| Crystal | Symmetry | Method | Remark | Net moment [μB per atom] |
|---|---|---|---|---|
| Hf6Ge | C2/m | DFT-r2SCAN | the magnetic order is undecided | 0.02 |
| Sr2CrTiO6 | P4/mmm | r²SCAN+U | - | 0.00 |
| Bi2V2O7 | Cc | r²SCAN+U | - | 0.18 |
| Pt2GaSe5F | P-3m1 | r²SCAN+rVV10 | - | 0.00 |
| ScVN2 | Fd-3m | DFT-PBEsol | the magnetic order is undecided | 0.00 |
| TaNb3Mn8AlSn3 | Pm-3m | DFT-r2SCAN | - | 1.37 |
| ordered GeSe0.8S0.2 | Cc | r²SCAN+rVV10 | - | 0.00 |
| AlRhZrO5 | Cc | DFT-r2SCAN | - | 0.00 |
| Y2BiNiO6 | P-1 | r²SCAN+U+rVV10 | the magnetic order is undecided | 0.19 |
| Ni2TiTe3 | P21/m | r²SCAN+rVV10 | - | 0.00 |
| Ga(CO3)F | P2/c | r²SCAN+rVV10 | - | 0.00 |
| zinc metasilicate (ZnSiO3) | Fmmm | DFT-r2SCAN | - | 0.00 |